DFT results

Ho5Mg3P5S2 in P3m1, element: Mg by r2SCAN, with a core hole → average Mg 2p3/2 binding energy (core-hole method) 51.25 eV, maximum Mg 2p3/2 BE difference between sites 1.21 eV
Ho2MgSi2 in P4/mbm, element: Mg by r2SCAN, with a core hole → average Mg 2p3/2 binding energy (core-hole method) 49.19 eV, maximum Mg 2p3/2 BE difference between sites 0.00 eV
Ho3Mg2N4 in R-3m, element: Mg by r2SCAN, with a core hole → average Mg 2p3/2 binding energy (core-hole method) 50.33 eV, maximum Mg 2p3/2 BE difference between sites 0.00 eV